- ordered Y3Ga0.25Al1.75 [I4/mcm, tetragonal]: r2SCAN nearest neighbours (Al–Al) 2.76 Å, nearest neighbours (Y–Al) 2.98 Å, nearest neighbours (Y–Ga) 3.04 Å
- SrMgSnBr6 [P42nm, tetragonal]: r2SCAN+rVV10 nearest neighbours (Mg–Br) 2.67 Å, nearest neighbours (Sn–Br) 2.96 Å, nearest neighbours (Sr–Br) 3.01 Å
- TlCuZrTe3 [P21/m, monoclinic]: r2SCAN+rVV10 nearest neighbours (Cu–Te) 2.60 Å, nearest neighbours (Zr–Te) 2.82 Å, nearest neighbours (Tl–Te) 3.37 Å
- FrRb3H4 [I4/mmm, tetragonal]: r2SCAN+rVV10 nearest neighbours (Rb–H) 2.88 Å, nearest neighbours (Fr–H) 3.05 Å
- TiAg3Zn4 [P4/mmm, tetragonal]: r2SCAN nearest neighbours (Ag–Zn) 2.75 Å, nearest neighbours (Ti–Zn) 2.77 Å
- La3GdO4Cl4 [Pmm2, orthorhombic]: r2SCAN nearest neighbours (Gd–O) 2.27 Å, nearest neighbours (La–O) 2.38 Å, nearest neighbours (La–Cl) 3.14 Å
- RhPt6Al [P4/mmm, tetragonal]: r2SCAN nearest neighbours (Pt–Al) 2.74 Å, nearest neighbours (Pt–Pt) 2.74 Å, nearest neighbours (Rh–Pt) 2.76 Å
- MgSn4Se5 [R-3m, rhombohedral]: r2SCAN+rVV10 nearest neighbours (Mg–Se) 2.81 Å, nearest neighbours (Sn–Se) 2.97 Å
- Y5Ru2Pt [I4/mcm, tetragonal]: r2SCAN nearest neighbours (Ru–Ru) 2.54 Å, nearest neighbours (Y–Ru) 2.89 Å, nearest neighbours (Y–Pt) 3.12 Å
- MnPd4Au [Cmmm]: r2SCAN nearest neighbours (Mn–Pd) 2.77 Å, nearest neighbours (Pd–Au) 2.77 Å, nearest neighbours (Pd–Pd) 2.77 Å
- Zr2OsSi2 [P4/mbm, tetragonal]: r2SCAN nearest neighbours (Si–Si) 2.42 Å, nearest neighbours (Os–Si) 2.46 Å, nearest neighbours (Zr–Si) 2.69 Å
- MgAg14In [Amm2, orthorhombic]: r2SCAN nearest neighbours (Ag–Ag) 2.89 Å, nearest neighbours (Ag–In) 2.89 Å, nearest neighbours (Mg–Ag) 2.90 Å